Simulation summary

We ran hybrid DFT (HSE06) on gallium incorporated on the zirconium sublattice (Ga<sub>Zr</sub>) in monoclinic ZrO<sub>2</sub> (space group P2<sub>1</sub>/c) (charge 0, spin 1/2, about C1 symmetry, nucleus: Zr with 7 O at 2.05 to 2.29 Å, 2.29 Å from the atom with the most spin) (remark: a lower, rearranged state exists; the isotropic part is numerically unsure by about 3 MHz; the isotropic part lacks core polarization) and found that its isotropic hyperfine parameter a for zirconium-91 is 9.11 MHz.

When the tungsten-yttrium pair (W<sub>Hf</sub>–Y<sub>Hf</sub>) in ordered Hf<sub>0.5</sub>Zr<sub>0.5</sub>O<sub>2</sub> (space group Pc) (polar orthorhombic phase, Hf and Zr in alternate (001) planes, charge -1, spin 1, about C1 symmetry, nucleus: Zr with 7 O at 2.05 to 2.24 Å, 3.43 Å from the atom with the most spin) is calculated with hybrid DFT (HSE06) (remark: hardly checked against measurements for such a metal; the isotropic part is numerically unsure by about 3 MHz; the isotropic part lacks core polarization), the isotropic hyperfine parameter a for zirconium-91 is -7.98 MHz.